DFT results

| crystal | space group | case | theory | remark | result | expt. |
|---|---|---|---|---|---|---|
| Cs2Mg2SbBi | P4mm | - | PBE+D3(BJ) | - | E$_{form}$ -0.6 eV/atom | - |
| CsCl-type TaMo | - | - | r2SCAN meta-GGA | - | volume 17 Å³/atom | - |
| ordered Ba$_{0.875}$Ca$_{0.125}$PbO$_3$ | Pm-3m | in the Ba$_7$CaZr$_8$O$_{24}$ lattice | DFT (PBE) | - | mean nearest-neighbour (NN) spacing 2.281 Å; mean distance d$_{avg}$ of the 6 nearest atoms from the Pb site 2.110 Å | - |
| WMo | P2/m | +1% biaxial strain in the (001) plane | DFT (PBEsol) | - | longest Mo–X distance (X = first-shell neighbor) 2.751 Å; strain component in the direction normal to (001) -0.841 % | - |
| 14H-SiC | - | - | DFT (PBE) | - | E$_{form}$ -0.3 eV/atom | SiC (phase not stated): formation enthalpy = -65.3 kJ/mol, or -0.338 eV/atom (298 K) |
| YAl$_2$GaN$_4$ | Cmmm | +4.5% (010) biaxial strain, out-of-plane dimension fixed | RPBE | - | calculated minimum direct band gap 1.175 eV | - |
| CrNbN$_2$ | P-6m2 | - | MACE-MPA-0 (machine-learned potential) | - | frequency of the lowest Γ-point optical mode (negative values denote imaginary frequencies) 162.3 cm⁻¹ | - |
| ZrPtSe$_4$ | P2/c | under biaxial strain of -0.5% in the (100) plane | PET-MAD-S 1.6+D3(BJ) (machine-learned potential) | without LO-TO splitting | highest Γ-point phonon frequency 246 cm⁻¹ | - |
| ordered WS$_{1.5}$Te$_{0.5}$ | Imm2 | +1% axial strain along [100] at fixed cross-section | PET-OMat-S+D3(BJ) (machine-learned potential) | - | total energy per atom referenced to zero strain 1.097 meV/atom; stress along the uniaxial loading direction (positive for tension) 1.730 GPa | - |
| LuNbO$_4$ | Cmmm | - | SevenNet-0 (machine-learned potential) | - | frequency of the lowest Γ-point optical mode (negative values denote imaginary frequencies) -105.6 cm⁻¹ | - |
| W2MoO9 | Cmmm | +1% biaxial strain in the (001) plane | DFT (PBE) | - | volume 16 Å³/atom | - |
| ordered Sn$_{0.5}$Si$_{0.5}$O$_2$ | Cmmm | under biaxial strain of -2% in the (001) plane | DFT (PBEsol) | - | frequency of the lowest Γ-point optical mode (negative values denote imaginary frequencies) 120.5 cm⁻¹; relative permittivity ε$_r$ (electronic contribution, averaged over directions) 4.008 | - |